When outward diffusion of N at the Si-terminated MnP-type RhSi(011) surface (axes b < a < c, 1.3 N atoms/nm², from its most stable site up to 2.15 Å deep to that on the surface) is calculated with rev-vdW-DF2 + harmonic transition-state theory (remark: not checked against measurements), the common logarithm of the first-order rate constant (s⁻¹) at 200 °C is 7.6, the common logarithm of the first-order rate constant (s⁻¹) at 300 °C is 8.6 and the common logarithm of the first-order rate constant (s⁻¹) at 400 °C is 9.3.
We ran RPBE + harmonic transition-state theory on rescaled rev-vdW-DF2 geometries and vibrations on O diffusion into the Rh(111) surface (O_ads → O_sub for the weakest-bound of 3 adatoms per cell (5.3 atoms nm⁻²), minimum-energy sites, subsurface site taken within the first 2.15 Å, coadsorbates staying on the surface) (remark: not checked against measurements) and found that its common logarithm of the first-order rate constant (s⁻¹) at 200 °C is -11.0, its common logarithm of the first-order rate constant (s⁻¹) at 300 °C is -6.9 and its common logarithm of the first-order rate constant (s⁻¹) at 400 °C is -4.0.
When the reaction Zr-O + H2 → Zr-H + H-O of one molecule with one Zr-O bond in glassy ZrO2 (one representative bond, d(Zr–O) = 2.02 Å, forming ∠Zr–O–Zr = 107° and 145°, attacked Zr bound to 7 O, leaving O to 3 Zr) is calculated with transition-state theory on r²SCAN+rVV10 (remark: not checked against measurements; a learned potential made the glass; other bonds change too; the search is unsure in glasses with a metal; includes the molecule's move from another atom, where it may react more easily; the attacked bond doesn't fully break; no tunnelling or back reaction), the log₁₀ k (k in s⁻¹, from the reactant complex, 400 °C) is 1.9 and the log₁₀ k (k in s⁻¹, from the reactant complex, 900 °C) is 6.5.
When H in-diffusion at Al-terminated RuAl(100) (without tunnelling corrections, from the most favourable site in the first 2.15 Å below the surface to the most favourable one 2.15–4.3 Å deep, 1.4 H atoms/nm²) is calculated with rev-vdW-DF2 + harmonic transition-state theory (remark: not checked against measurements; has an imaginary mode, so a lower structure may lie near), the common logarithm of the first-order rate constant (s⁻¹) at 200 °C is 8.8, the common logarithm of the first-order rate constant (s⁻¹) at 300 °C is 9.2 and the common logarithm of the first-order rate constant (s⁻¹) at 400 °C is 9.4.
When the reaction Si-H + H2O → Si-OH + H2 of one molecule with one Si-H bond in amorphous SiCN:H with a hydrogen content of 21 at.% (simulation cell Si46N32C26H28) (for cleavage of one typical Si–H bond of length 1.49 Å, Si center bound to 1 H, 1 N and 2 C, departing H bound to 1 Si) is calculated with transition-state theory on r²SCAN+rVV10 (remark: not checked against measurements; the glass is a bond-switching model; other bonds change too; this glass's gap and easiest reactions may be those of defects; no tunnelling or back reaction), the log₁₀ k (k in s⁻¹, from the reactant complex, 400 °C) is 0.8, the log10 of the rate in s⁻¹, normalized per bond, at the equilibrium gas loading for 1 bar and 400 °C is -5.0, the log₁₀ k (k in s⁻¹, from the reactant complex, 900 °C) is 6.0 and the log10 of the rate in s⁻¹, normalized per bond, at the equilibrium gas loading for 1 bar and 900 °C is -0.6.
We ran RPBE + harmonic transition-state theory on rescaled rev-vdW-DF2 geometries and vibrations on the inward H diffusion step at the NiSi(111) surface terminated by Ni and Si (axes b < a < c, 1.3 H atoms/nm², from its most stable site on the surface to that up to 2.15 Å deep, no tunneling) (remark: not checked against measurements; a lower route may have been missed) and found that its common logarithm of the first-order rate constant (s⁻¹) at 200 °C is -1.0, its common logarithm of the first-order rate constant (s⁻¹) at 300 °C is 1.5 and its common logarithm of the first-order rate constant (s⁻¹) at 400 °C is 3.3.
We ran RPBE + harmonic transition-state theory on rescaled rev-vdW-DF2 geometries and vibrations on N diffusion into the Pt(111) surface (N_ads → N_sub for the weakest-bound of 2 adatoms per cell (4.2 atoms nm⁻²), minimum-energy sites, subsurface site taken within the first 2.15 Å, coadsorbates staying on the surface) (remark: not checked against measurements; metastable, as a structure with two adatoms bonded lies lower) and found that its common logarithm of the first-order rate constant (s⁻¹) at 200 °C is 3.2, its common logarithm of the first-order rate constant (s⁻¹) at 300 °C is 4.9 and its common logarithm of the first-order rate constant (s⁻¹) at 400 °C is 6.0.
We ran r²SCAN+rVV10 + harmonic transition-state theory on rescaled rev-vdW-DF2 geometries and vibrations on inward B diffusion at stepped Mo(321) (1.8 B nm⁻², initial state: lowest-energy site ≤ 2.15 Å deep, final state: lowest-energy site 2.15–4.3 Å deep) (remark: not checked against measurements) and found that its common logarithm of the first-order rate constant (s⁻¹) at 200 °C is -8.5, its common logarithm of the first-order rate constant (s⁻¹) at 300 °C is -4.7 and its common logarithm of the first-order rate constant (s⁻¹) at 400 °C is -2.0.